Computed values

When the W_Ga defect in monoclinic IGZO (P2/m, #10) (chemically ordered cations, lowest-energy relaxed structure in each charge state) is calculated with DFT-HSE06 (remark: the supercell may bias an open shell's anisotropy; a charge isn't stable at this strain; not checked against measurements), the change in formation energy at a hydrostatic volume change of +1.5% (charge +1, Fermi level at the valence band top) is -136 meV and the change in formation energy at +2% biaxial strain in the (001) plane (charge +1, Fermi level at the valence band top) is 80 meV.

When Si_Hf–V_O in polar orthorhombic hafnium dioxide (Pca21, #29) (ground-state structure at each charge state q) is calculated with DFT-HSE06 (remark: the supercell may bias an open shell's anisotropy; a charge isn't stable at this strain; not checked against measurements), the change in formation energy at a hydrostatic volume change of +1.5% (charge +1, Fermi level at the valence band top) is 173 meV and the change in formation energy at +2% biaxial strain in the (001) plane (charge +1, Fermi level at the valence band top) is 44 meV.

When Mg on Ti's site in anatase TiO2 (I41/amd) (in its lowest form at each charge) is calculated with DFT-HSE06 (remark: an unsure charge correction; not checked against measurements), the change in formation energy at a hydrostatic volume change of +1.5% (charge -2, Fermi level at the valence band top) is -76 meV, the change in formation energy at +2% biaxial strain in the (001) plane (charge -2, Fermi level at the valence band top) is -319 meV and the change in formation energy at +1% strain under uniaxial stress along [100] (charge -2, Fermi level at the valence band top) is -59 meV.

When Rh on Si's site in 3C-SiC (F-43m) (in its lowest form at each charge) is calculated with DFT-HSE06 (remark: the spin is unsure; not checked against measurements), the change in formation energy at a hydrostatic volume change of +1.5% (charge -1, Fermi level at the valence band top) is -127 meV.

We ran DFT-HSE06 on the W_Ge defect in α-germanium (ground-state structure at each charge state q) (remark: the spin is unsure; a charge isn't stable at this strain) and found that its change in formation energy at a hydrostatic volume change of +1.5% (charge -1, Fermi level at the valence band top) is -29 meV, its change in formation energy at +2% biaxial strain in the (001) plane in the most favourable orientation (charge -1, Fermi level at the valence band top) is -272 meV, its change in formation energy at -1% strain under uniaxial stress along [110] in the most favourable orientation (charge -1, Fermi level at the valence band top) is -67 meV and its change in formation energy at +1% strain under uniaxial stress along [110] in the most favourable orientation (charge -1, Fermi level at the valence band top) is -64 meV.

We ran DFT-HSE06 on a vacancy of S next to a vacancy of S in zinc-blende ZnS (F-43m) (in its lowest form at each charge) (remark: not checked against measurements) and found that its change in formation energy at a hydrostatic volume change of +1.5% (charge -2, Fermi level at the valence band top) is 252 meV, its change in formation energy at -2% biaxial strain in the (001) plane in the most favourable orientation (charge -2, Fermi level at the valence band top) is -628 meV, its change in formation energy at -1% strain under uniaxial stress along [110] in the most favourable orientation (charge -2, Fermi level at the valence band top) is -216 meV and its change in formation energy at +1% strain under uniaxial stress along [110] in the most favourable orientation (charge -2, Fermi level at the valence band top) is -30 meV.

When the Cr_Rh defect in fcc metallic rhodium is calculated with DFT-PBEsol (remark: this method missed its lab check), the change in formation energy at a hydrostatic volume change of +1.5% is 53 meV, the change in formation energy at -1% strain under uniaxial stress along [100] is -16 meV and the change in formation energy at +1% strain under uniaxial stress along [100] is 13 meV.